First-principles data

## Ba3Ta2CrO9 in #164
PBEsol results
computed energy gap: 0.00 eV